DFT results

crystal; space group; case; theory; result; lab value
Tl3OCl; P63/mmc; -; r2SCAN+rVV10; B_0 31 GPa; -
Sc2Au; Pnma; (013) surface; r²SCAN; workfunction 3.62 eV; -
SrS2; I4/mcm; -; r²SCAN; "density ρ 3.49 g/cm3; energy relative to competing phases 22 meV per atom; E_coh per atom 4.19 eV/atom"; -
CdP2; Pna2_1; -; r²SCAN; "density ρ 4.13 g/cm3; energy relative to competing phases -45 meV per atom; E_coh per atom 2.82 eV/atom"; density = 4.18 g/cm³ (α, single crystal, X-ray)
Heusler Pd2TiAl; Fm-3m; -; r²SCAN; "density ρ 7.98 g/cm3; energy relative to competing phases -28 meV per atom; E_coh per atom 4.89 eV/atom; N(E_F) 0.82 per eV per atom"; -
Mo3Mn3C; Fd-3m; -; r²SCAN; "density ρ 8.52 g/cm3; energy relative to competing phases 11 meV per atom; E_coh per atom 4.93 eV/atom; N(E_F) 0.52 per eV per atom"; -
Ba3S4I2; C2/m; -; HSE; calculated E_gap 2.97 eV; -
Ga2GeSe; I-42d; compare: mixture; RPBE against the same mixture relaxed again; RPBE formation energy with respect to the mixture of competing phases 10 meV per atom; -
ordered InSb0.125P0.875; F-43m; -; r2SCAN+rVV10; B_0 66 GPa; -
Ruddlesden-Popper Ba2ZrO4; I4/mmm; -; HSE; calculated E_gap 4.62 eV; -
2H-SnS2; P-3m1; -; r2SCAN+rVV10; volume per atom 23.1 Å³ per atom; -
Sr2Sn; Pnma; -; HSE; "calculated E_g (direct) 0.58 eV; density ρ 4.23 g/cm3; energy relative to competing phases -60 meV per atom"; density = 4.29 g/cm³ (NiSiTi type, X-ray diffraction)
NaAgCdSe2; P3m1; -; AFQMC on cohesion (against r2SCAN); ΔE_coh (AFQMC − DFT) -0.01 eV/atom; -
Hf2N; Pnnm; -; r²SCAN; volume per atom 15.3 Å³ per atom; -
Ti2Ni; Fd-3m; (100) surface; r²SCAN; surface energy γ 2.14 J/m^2; -
Mn2Ti3O8; C2/m; -; HSE; volume per atom 11.2 Å³ per atom; -